{"compound": "cubic SrTiO3", "system": "Er-on-Sr substitution", "method": "r2SCAN", "shortest Er–O separation, defect charge +1 [Å]": 2.33, "Er displacement from the ideal lattice site, charge state +1 [Å]": 0.43}
{"compound": "solid phase of Os(CO)4Cl2", "system": "molecular crystal, space group C2/c, 2 formula units per primitive cell", "method": "PBE0-D4//rev-vdW-DF2", "remark": "the same calculation in rev-vdW-DF2 missed its lab check on differences between like compounds; melting and decomposition are ignored; this method overstates metal-organics' vapor pressures, on average over tenfold", "log₁₀[p_vap(0 °C)/Pa]": -2.5, "log₁₀[p_vap(25 °C)/Pa]": -0.9, "log₁₀[p_vap(50 °C)/Pa]": 0.4, "log₁₀[p_vap(100 °C)/Pa]": 2.4, "T_sub at a vapor pressure of 1 Torr [K]": 366}